DFT results

crystal	system	functional	remark	¹¹⁵In quadrupolar coupling constant C_Q [MHz]
reduced-density amorphous InGaZnO4 (ρ = 4.75 g cm⁻³)	In atom (bonded to 5 O; 3.90 Å from the defect) at interstitial H (charge +1; as a hydroxyl; nearest metals Zn at 2.4 Å, In at 2.5 Å, Zn at 2.6 Å, Ga at 3.3 Å and Ga at 3.7 Å)	HSE06 on r2SCAN geometries	such values missed their lab check, which had only other elements; a learned potential made the glass	406